ScSr$_3$P$_3$ (space group Pnma) was studied in r²SCAN+rVV10, where its calculated band gap equals 1.6 eV.